Calculated properties

We ran DFT (r2SCAN) on Zn2Sn2As3Sb (space group C2) and found that its shortest Zn–neighbor distance in the first coordination shell is 2.464 Å and its longest Zn bond length in the first coordination shell is 2.625 Å.
When MgCdZn2TeSe3 (space group Cm) is calculated with DFT (r2SCAN), the shortest Zn–neighbor distance in the first coordination shell is 2.467 Å and the longest Zn bond length in the first coordination shell is 2.635 Å.